{"compound": "CsCmO₂", "space_group": "#194", "method": "r2SCAN meta-GGA", "net moment [μB per formula unit]": 0.00}
{"compound": "ordered ZnGe₀.₅Si₀.₅As₂", "space_group": "#82", "method": "GW (G0W0@r²SCAN)", "theoretical least direct gap [eV]": 1.56, "quasiparticle weight at valence top": 0.77, "quasiparticle weight at conduction bottom": 0.77, "theoretical band gap with spin-orbit coupling [eV]": 1.43, "theoretical least direct gap with spin-orbit coupling [eV]": 1.49}